r2SCAN meta-GGA run on VCoSi (F4̄3m), at 600 K finished: lattice component of thermal conductivity (κl) = 27 W m-1 K-1, kL (no isotope scattering) = 28 W m-1 K-1, κph with boundary scattering for 100 nm grains = 19 W m-1 K-1, lattice component of thermal diffusivity = 9.0 mm²/s, isochoric heat capacity per unit volume = 3.05 MJ/(m³ K), heat-capacity-weighted anharmonic linewidth-to-frequency ratio in percent = 0.57
r2SCAN meta-GGA run on CuCd2GaSe4 (I-42m) finished: hole Fröhlich mass = 1.1 m₀, Fröhlich effective mass for electrons = 0.080 m₀
r2SCAN + spin-orbit coupling run on RbPbPS4 (P212121), holes finished: thermoelectric power (TEP) at 600 K with doping of 1e+18 per cubic centimetre = 784 μV K⁻¹, thermoelectric power (TEP) at 600 K with doping of 1e+19 per cubic centimetre = 586 μV K⁻¹, thermoelectric power (TEP) at 600 K with doping of 1e+20 per cubic centimetre = 388 μV K⁻¹, thermoelectric power (TEP) at 600 K with doping of 1e+21 per cubic centimetre = 192 μV K⁻¹
r2SCAN + spin-orbit coupling run on AlPSe₂S₂ (P222) finished: intrinsic Seebeck coefficient at 900 K = 24 μV K⁻¹
r2SCAN meta-GGA run on ordered SrMg₀.₅Zn₃.₅ (P4̄m2) finished: electron-phonon resistivity at 300 K = 21.0 μΩ·cm
r2SCAN and r2SCAN+rVV10 run on Cu₆TaVTe₈ (P4̄m2) finished: maximum polar-mode LO frequency ωLO = 300 cm⁻¹
r2SCAN meta-GGA run on Ca4RuO6 (R-3c), at 600 K finished: Λ_median of heat-carrying phonons = 9.0 nm, median heat-carrier speed = 3.4 km/s, median lifetime of heat-carrying phonons = 2.1 ps
HSE06 + spin-orbit coupling run on beta-B₂O₃, mobile electrons finished: thermoelectric power (TEP) at 900 K with doping of 1e+18 per cubic centimetre = -686 μV K⁻¹, thermoelectric power (TEP) at 900 K with doping of 1e+19 per cubic centimetre = -490 μV K⁻¹, thermoelectric power (TEP) at 900 K with doping of 1e+20 per cubic centimetre = -309 μV K⁻¹, thermoelectric power (TEP) at 900 K with doping of 1e+21 per cubic centimetre = -181 μV K⁻¹
r2SCAN and HSE06 run on barite-type EuSO₄ finished: frequency of the most intense IR-active phonon = 1054 cm⁻¹, maximum IR mode intensity = 895 km/mol, total integrated IR intensity = 3437 km/mol, maximum polar-mode LO frequency ωLO = 1258 cm⁻¹
r2SCAN meta-GGA run on K5La4Si4O16F (I-4), at 300 K finished: lattice component of thermal conductivity (κl) = 1.8 W m-1 K-1, kL (no isotope scattering) = 1.8 W m-1 K-1, κph with boundary scattering for 100 nm grains = 1.5 W m-1 K-1, lattice component of thermal diffusivity = 0.85 mm²/s, isochoric heat capacity per unit volume = 2.18 MJ/(m³ K), heat-capacity-weighted anharmonic linewidth-to-frequency ratio in percent = 2.4
HSE06 + spin-orbit coupling run on Na₃NpO₄(OH)₂ (Fdd2), mobile electrons (remark: The electrons are so heavy that they may hop rather than move in bands, which the calculation assumes) finished: thermoelectric power (TEP) at 900 K with doping of 1e+18 per cubic centimetre = -817 μV K⁻¹, thermoelectric power (TEP) at 900 K with doping of 1e+19 per cubic centimetre = -619 μV K⁻¹, thermoelectric power (TEP) at 900 K with doping of 1e+20 per cubic centimetre = -420 μV K⁻¹, thermoelectric power (TEP) at 900 K with doping of 1e+21 per cubic centimetre = -215 μV K⁻¹
PBEsol + spin-orbit coupling run on Zr2Ir (I4/mcm) finished: high-energy cut-off of the phonon spectrum = 29 meV
HSE06 + spin-orbit coupling run on CaBi4S7 (Cm) finished: ni at 600 K = 2.3e+15 cm⁻³, ni at 900 K = 1.5e+17 cm⁻³
r2SCAN+U run on Ba₂VO₄ (Pnma) (remark: has imaginary modes) finished: most negative phonon frequency = -34 cm⁻¹, highest phonon frequency ω_max = 791 cm⁻¹, frequency of the uppermost LO branch as q → 0 = 791 cm⁻¹
HSE06 + spin-orbit coupling run on Ca₃In₂P₄ (Pnnm), holes in the valence band finished: thermoelectric power (TEP) at 900 K with doping of 1e+18 per cubic centimetre = 570 μV K⁻¹, thermoelectric power (TEP) at 900 K with doping of 1e+19 per cubic centimetre = 376 μV K⁻¹, thermoelectric power (TEP) at 900 K with doping of 1e+20 per cubic centimetre = 204 μV K⁻¹, thermoelectric power (TEP) at 900 K with doping of 1e+21 per cubic centimetre = 90 μV K⁻¹
r2SCAN meta-GGA run on half-Heusler HfRhSb, at 300 K finished: cubic anharmonic force as a percentage of the harmonic force at classical thermal displacements = 13, percent of heat-carrying phonon scattering due to four-phonon processes = 4, coherences' conductivity κC as a percentage of total lattice thermal conductivity = 0.00
r2SCAN meta-GGA run on AgCrSnS4 (Imma), at 600 K finished: frequency at 50% cumulative lattice thermal conductivity = 38 cm⁻¹, frequency at 90% cumulative lattice thermal conductivity = 142 cm⁻¹
r2SCAN+rVV10 run on BaDyCuTe₃ (Cmcm), at 300 K finished: frequency at 50% cumulative lattice thermal conductivity = 34 cm⁻¹, frequency at 90% cumulative lattice thermal conductivity = 89 cm⁻¹
r2SCAN + spin-orbit coupling run on CaIn₂O₄ (Cmcm), holes in the valence band finished: thermoelectric power (TEP) at 600 K with doping of 1e+18 per cubic centimetre = 815 μV K⁻¹, thermoelectric power (TEP) at 600 K with doping of 1e+19 per cubic centimetre = 617 μV K⁻¹, thermoelectric power (TEP) at 600 K with doping of 1e+20 per cubic centimetre = 419 μV K⁻¹, thermoelectric power (TEP) at 600 K with doping of 1e+21 per cubic centimetre = 222 μV K⁻¹
r2SCAN meta-GGA run on YMo₂SbO₉ (C2/c) finished: static dielectric constant ε0 = 11.1
r2SCAN + spin-orbit coupling run on TiSn₂O₆ (P4₂/mnm), holes in the valence band finished: thermoelectric power (TEP) at room temperature with doping of 1e+18 per cubic centimetre = 553 μV K⁻¹, thermoelectric power (TEP) at room temperature with doping of 1e+19 per cubic centimetre = 356 μV K⁻¹, thermoelectric power (TEP) at room temperature with doping of 1e+20 per cubic centimetre = 171 μV K⁻¹, thermoelectric power (TEP) at room temperature with doping of 1e+21 per cubic centimetre = 42 μV K⁻¹
r2SCAN+rVV10 run on Ca₃As₄ (Fdd2) finished: RMS atomic displacement (Ca, a axis, 298 K) = 0.105 Å, r.m.s. amplitude of vibration of calcium parallel to the b axis at 298 K = 0.099 Å, rms thermal displacement of Ca atoms parallel to c at 298 K = 0.104 Å, RMS atomic displacement (As, a axis, 298 K) = 0.106 Å, r.m.s. amplitude of vibration of arsenic parallel to the b axis at 298 K = 0.097 Å, rms thermal displacement of As atoms parallel to c at 298 K = 0.097 Å
r2SCAN meta-GGA run on ordered BeSe₀.₅S₀.₅ (I4̄2d), at 300 K finished: lattice contribution to the thermal conductivity parallel to a = 52 W m-1 K-1, κL along b = 52 W m-1 K-1, c-axis lattice thermal conductivity = 61 W m-1 K-1
r2SCAN+rVV10 run on Ba₂S₃ (I4₁md), at 300 K finished: Λ_median of heat-carrying phonons = 6.5 nm, median heat-carrier speed = 1.6 km/s, median lifetime of heat-carrying phonons = 3.2 ps